Simulation summary

## In4P2BiSb (space group P3m1)
r2SCAN results
E_f: -0.2 eV atom⁻¹

## Pt5GaP (space group P4/mmm)
vdW-DF3-opt1 results
E_f: -0.4 eV atom⁻¹

## WVTe4 (space group R3m)
rVV10 results
E_f: -0.1 eV atom⁻¹

## Sr4PtAu (space group P4/mmm)
r2SCAN results
E_f: -0.6 eV atom⁻¹

## Hf2N2S (space group Immm)
r2SCAN results
E_f: -2.0 eV atom⁻¹

## Cu3Au-type CrPt3
WC results
remark: doubtful: it includes the strain energy of another functional's geometry
E_f: -0.3 eV atom⁻¹

## CdAgPt2In2 (space group P-4m2)
r2SCAN results
E_f: -0.4 eV atom⁻¹

## TaNiSi (space group P-62m)
MACE-MPA-0 (machine-learned potential) results
E_f: -0.6 eV atom⁻¹

## BaGaAlS4 (space group P4/nbm)
PET-OMat-S (machine-learned potential) results
E_f: -1.3 eV atom⁻¹

## PbAg2Se2 (space group P-3m1)
LDA results
remark: doubtful: it includes the strain energy of another functional's geometry
E_f: -0.2 eV atom⁻¹

## Zr4AgAl3 (space group Pmmm)
r2SCAN results
E_f: -0.4 eV atom⁻¹

## In4PAs2Sb (space group R3m)
LDA results
E_f: -0.1 eV atom⁻¹

## Ge3Si7 (space group R3m)
PBEsol results
E_f: 0.0 eV atom⁻¹

## Ga5P2Sb3 (space group R3m)
GAM results
E_f: -0.2 eV atom⁻¹

## TaMn3Ge2C2 (space group P3m1)
r²SCAN+rVV10 results
E_f: -0.2 eV atom⁻¹

## V5Zn (space group Cmmm)
r²SCAN+D3(BJ)-ATM results
E_f: 0.0 eV atom⁻¹